First-principles data

A15 Cr3Pt (initialized in the P42/mmc phase) was studied in PET-OMat-S (machine-learned potential), where its energy relative to the Pm-3n structure equals 0.000 meV/atom.